monoclinic HfO2 (P2_1/c, no. 14), Sn_Hf–W_Hf pair, charge -2, spin 1, about C1 symmetry, nucleus: O with 2 Hf at 2.05 to 2.09 Å and 1 W at 2.08 Å, 2.08 Å from the atom with the most spin by r2SCAN on HSE06 geometries → ¹⁷O quadrupole coupling constant -2.86 MHz, spin-up minus spin-down electron count in the atom's Voronoi cell 0.083 electrons
HfZrO4 (Pc, no. 7), C_O–Sr_Hf pair, polar orthorhombic phase, Hf and Zr in alternate (001) planes, charge +1, spin 1/2, on the O site with 2 Hf and 2 Zr at a mean 2.19 Å, about C1 symmetry, nucleus: O with 1 Hf at 2.06 Å, 2 Zr at 2.11 to 2.26 Å and 1 Sr at 2.45 Å, 2.78 Å from the atom with the most spin by r2SCAN on HSE06 geometries (remark: this charge is never the stable one; the sign means little, as η is near 1) → ¹⁷O quadrupole coupling constant 1.51 MHz